Formula  Symmetry  System  Functional  Surface energy per unit area [J/m2]
YScPd (001) surface  Pnma, No. 62  film thickness 12.5 Å  DFT (PBEsol)  1.3
β-HCoO$_{2}$ (10-10) surface  -  film thickness 8.2 Å  DFT (PBEsol)  2.5